Simulation summary

Formula  System  Method  Remark  Result
Ga DB backed by three N atoms near the GaN(0001)/HfO2 interface  0.7 Å into the GaN from interface 1, the Ga face, (0001), of GaN against HfO2, total charge 0, reaction: Ga-H + HF → Ga-F + H2  HISS  one path at one site in one model; not checked against measurements  energy of the initial state relative to the neutral passivated site alone and HF in the gas 0.08 eV; energy of the transition state relative to the neutral passivated site alone and HF in the gas 0.67 eV; energy of the final state relative to the neutral passivated site alone and HF in the gas -0.48 eV; reaction energy from separated reactants to separated products -0.95 eV
Si dangling bond (backed by one Ge, one O and one Si) near the interface of HfO2/SiO2 on Si0.5Ge0.5(001) strained to Si  0.4 Å into the Si0.5Ge0.5 from interface 4, the lower (001) face of Si0.5Ge0.5 against SiO2, total charge 0, reaction: Si-H + HF → Si-F + H2  RPBE  one path at one site in one model; not checked against measurements  energy of the initial state relative to the neutral passivated site alone and HF in the gas -0.14 eV; energy of the transition state relative to the neutral passivated site alone and HF in the gas 1.32 eV; energy of the final state relative to the neutral passivated site alone and HF in the gas -1.04 eV; reaction energy from separated reactants to separated products -1.13 eV
SiO2 on Si0.75Ge0.25(110) strained to the silicon lattice  Si dangling bond (backed by three Si, a centre of the Pb family) near the interface, 0.9 Å into the Si0.75Ge0.25 from interface 1, total charge 0, reaction: Si-H + HF → Si-F + H2  HISS  one path at one site in one model; not checked against measurements  energy of the initial state relative to the neutral passivated site alone and HF in the gas -0.12 eV; energy of the transition state relative to the neutral passivated site alone and HF in the gas 1.71 eV; energy of the final state relative to the neutral passivated site alone and HF in the gas -0.72 eV; reaction energy from separated reactants to separated products -0.80 eV
near-interface Ga dangling bond backed by three N, SiO2 on the polar faces of GaN  0.7 Å into the GaN from interface 1, the Ga face, (0001), of GaN against SiO2, total charge 0, reaction: among the atoms of Ga-H + HF, a step that breaks Ga-O and F-H and forms Ga-F and H-H  HISS  one path at one site in one model; the H2 is bound to the site; an end point may not be fully relaxed; not checked against measurements  energy of the initial state relative to the neutral passivated site alone and HF in the gas -0.06 eV